Q: What does r2SCAN on HSE06 geometries give for Ta on Hf's site next to interstitial H in HfZrO4 in Pc (polar orthorhombic phase, Hf and Zr in alternate (001) planes, charge -1, spin 1/2, about C1 symmetry, nucleus: Ta with 1 H at 1.82 Å and 7 O at 2.01 to 2.75 Å, part of the defect and with the most spin) (remark: transition-metal guests' couplings missed their lab check; the orbital term is left out, and may be large; the isotropic part lacks core polarization; in a test radical the isotropic part was over 25% off the all-electron value)?
A: The axial ¹⁸¹Ta hyperfine coupling b (A∥ = a + 2b) is 40.9 MHz.

Task: estimate the HSE06 result for Ca on Hf's site next to Ta on Hf's site in monoclinic HfO2 in P21/c (charge -2, spin 1/2, about C1 symmetry, nucleus: Ta with 7 O at 1.96 to 2.26 Å, part of the defect and with the most spin) (remark: transition-metal guests' couplings missed their lab check; the orbital term is left out, and may be large; the isotropic part lacks core polarization; in a test radical the isotropic part was over 25% off the all-electron value).
Answer: axial ¹⁸¹Ta hyperfine coupling b (A∥ = a + 2b) -71.3 MHz